Calculated properties

## hexagonal Mo₂Ru₃Ni (P6̄m2, hexagonal)
SevenNet-l3i5 (machine-learned potential) results
average volume per atom: 14 Å³ per atom

## tetragonal BeCu₂Br₄ (I4̄2m, tetragonal)
DFT (LDA) results
average volume per atom: 22 Å³ per atom

## orthorhombic Mg₂ZnO₃ (Immm, orthorhombic)
DFT (PBEsol) results
average volume per atom: 9 Å³ per atom

## cubic Fr₂PdH₆ (Fm3̄m, cubic), at 1 GPa
optB86b-vdW results
average volume per atom: 19 Å³ per atom

## tetragonal Sc₂CuAl (P4/mmm, tetragonal)
AM05 results
average volume per atom: 18 Å³ per atom

## tetragonal La₂ZnGa₃Al₄ (P4̄m2, tetragonal)
DFT (r2SCAN) results
average volume per atom: 20 Å³ per atom

## hexagonal cesium bromide (CsBr) (P6₃/mmc, hexagonal), started as P63/mmc
SCAN+rVV10 results
average volume per atom: 47 Å³ per atom

## tetragonal Ti₂NbWN₂ (P4mm, tetragonal)
DFT (r2SCAN) results
average volume per atom: 12 Å³ per atom